First-principles data

Formula & Space group & System & Theory & Remark & Substitution energy E_sub [eV] \\
\hline
cubic Br3GaIn3 & Pm-3m & Sn_Ga, sublattice concentration 1/4 & SevenNet-0 (machine-learned potential) & - & -0.5 \\
tetragonal S4SeZn5 & I-4 & Ga_Zn (next to 4 S), sublattice concentration 1/15 & vdW-DF-cx & doubtful: it includes the strain energy of another functional's geometry & 1.5 \\
hexagonal AgAsSr & P63/mmc & Mg_Ag, sublattice concentration 1/8 & PBEsol & - & 0.4 \\
InGa3Se4 & P3m1 & P substituting for Se (site 4 of 4), 1 in 16 & r2SCAN+D3(BJ) & - & 1.4 \\
GeSb2Se4 & - & As_Se (next to 3 Ge) in a sheet, sublattice concentration 1/16 & r2SCAN & doubtful: it includes the strain energy of another functional's geometry & 1.1 \\
trigonal GeSi & P3m1 & P_Si, sublattice concentration 1/18 & PBE & doubtful & 0.2 \\
monoclinic GaInO6Sc2 & Cm & Cl_O (next to 1 Ga), sublattice concentration 1/18 & PBE & - & 3.0 \\
orthorhombic Al5Cu & Cmmm & Au_Cu, sublattice concentration 1/6 & PBEsol & - & -0.5 \\
monoclinic InO7ScSi2 & C2 & Zn_In, sublattice concentration 1/4 & r2SCAN & doubtful: it includes the strain energy of another functional's geometry & 3.2 \\
Y3Sc2Al2N7 & R3m & C substituting for N (site 2 of 7), 1 in 21 & r2SCAN & doubtful & 3.7 \\
cubic palladium monosilicide (PdSi) & P213 & Sn_Si, sublattice concentration 1/16 & PET-OMAD-S (machine-learned potential) & - & 0.4 \\
hexagonal Mo3NaSe3 & P63/m & Li_Na, sublattice concentration 1/4 & PBEsol & - & 0.3 \\